Task: estimate the r2SCAN result for Ag4In3GaO8 (P-3m1).
Answer: mean atomic volume 14 Å^3/atom

Task: estimate the PET-OMAD-S (machine-learned potential) result for tetragonal Ga2IrRu (P4/mmm, no. 123).
Answer: compression modulus 215 GPa

Task: estimate the GAM result for rhombohedral NaGeCl3 (R3c, no. 161) (+2.25% biaxial strain parallel to (0001), zero out-of-plane strain).
Answer: static εr 5

Q: What does PBEsol give for Cd3SnTe4 (I-42m) (remark: doubtful: the cell is unstable against strain in DFT)?
A: The elastic stiffness coefficient c11 is 43.15 GPa, the elastic stiffness coefficient c12 is 34.05 GPa, the elastic stiffness coefficient c13 is 33.51 GPa, the elastic stiffness coefficient c33 is 43.92 GPa and the elastic stiffness coefficient c44 is -7.82 GPa.